First-principles data

CaMgS2O8 in P-3m1, #164, Cu replacing Mg, 1-in-6 replacement; DFT-r2SCAN; net spin magnetic moment per cell: 1 Bohr magnetons; maximum atom-resolved spin moment: 0.742 Bohr magnetons
CuAuO2 in P63/mmc, #194, (10-10) slab, 10.3 Å thick film; DFT-r2SCAN; work function φ: 6.01 eV